When GaHgF₄ (space group P2/m) is calculated with DFT-r2SCAN, the net magnetic moment is 0.0 μB per atom.